Computed values

Formula; Space group; Method; Result
La2Ni; P-62m; r2SCAN; "real permittivity ε′ at 633 nm -0.07; ε_2 at 633 nm 23"
CaYPd2; P4/mmm; r2SCAN; "bare conduction-electron plasma energy E_p 5.48 eV; minimum Drude plasma frequency over polarization directions 5.41 eV; lowest plasmon frequency 10.02 eV; LSPR quality factor −ε′/ε″ (λ = 633 nm) 1.1; percentage of solar radiation absorbed by an opaque slab 36 %; visible light transmission (VLT) through a 10 nm film 48 %"
Ti4VGa5; P4/mmm; r²SCAN + spin-orbit coupling; "magnetocrystalline anisotropy constant 0.081 MJ/m³; magnetocrystalline anisotropy (MCA) 0.077 meV per magnetic atom"
Rb4La3PuSe8; R-3m; r²SCAN+rVV10; V/N 33.2 A^3/atom